First-principles data

| Crystal | Space group | System | Method | Remark | Result |
|---|---|---|---|---|---|
| HfZrTiN3 | P3m1 | +0.75% biaxial strain in the (0001) plane | SevenNet-0 (machine-learned potential) | - | elastic strain energy 1.272 meV/atom; mean in-plane stress σ∥ (positive = tensile) 2.408 GPa |
| cubic ZrPbO3 | Pm-3m, #221 | - | CHGNet 0.3.0 (machine-learned potential) | without LO-TO splitting | highest optical phonon frequency at Γ 440 1/cm |